Si(111), with one H on each top Si atom, etch step (*Si)GeF3 + F(g) → *Si• + GeF4(g) (F• breaking the last Ge-Si back bond, from the Ge side), 1.15 nm² cell by r2SCAN+rVV10 → zero-point vibrational energy correction to the overall reaction energy, separated reactants to separated products 0.05 eV